Computed values

1. hafnium titanium aluminum nitride Hf₂Ti₂AlN₃ [P3̄m1], +0.75% biaxial strain parallel to (0001): GGA-PBEsol strain perpendicular to the (0001) plane -0.495 %
2. molybdenum carbide MoC [P3m1], +3% biaxial strain parallel to (0001): DFT-LDA strain perpendicular to the (0001) plane -2.725 %